{"formula": "Pca2_1 Hf0.5Zr0.5O2:(Gd,Ge) with 6.25% Gd and 3.12% Ge on the cation sublattice and 1.56% charge-compensating V_O on the O sublattice", "case": "fully relaxed, one Zr15Hf14Gd2GeO63 SQS, uniform switching through the tetragonal P4_2/nmc structure", "xc": "LDA", "remark": "the same calculation in r2SCAN+rVV10 missed its lab check; real films switch at far lower fields", "intrinsic coercive field from the path's steepest slope (forward) [MV/cm]": 9.8, "intrinsic coercive field from the path's steepest slope (backward) [MV/cm]": 7.1}